[G0W0 from r2SCAN] Ga4ZnPbLi6F24 (P312): calculated band gap by G0W0 = 7.87 eV
[G0W0 from r2SCAN] AlGa2F7 (Cmcm): calculated band gap by G0W0 = 6.94 eV
[G0W0 from r2SCAN] Ga4O5F2 (C2/m): calculated band gap by G0W0 = 5.23 eV
[G0W0 from r2SCAN] gamma-Ca2SiO4 (Pnma): calculated band gap by G0W0 = 7.28 eV
[G0W0 from r2SCAN] KLa(O2)2 (C2/m): calculated band gap by G0W0 = 5.95 eV
[G0W0 from r2SCAN] ordered Tl4Al2SiTe1.5Se5.5 (P1): calculated band gap by G0W0 = 1.62 eV
[G0W0 from r2SCAN] LiNbF6 (lithium hexafluoroniobate) (R-3): calculated band gap by G0W0 = 9.77 eV
[G0W0 from r2SCAN] Si3C5 (P-43m): calculated band gap by G0W0 = 2.58 eV